SnSiGe₂ (Cm), Cm configuration, 44% heteroatomic pairs by GFN1-xTB (tight binding) -> energy relative to the Cm order with 61% unlike pairs 22.71 meV/atom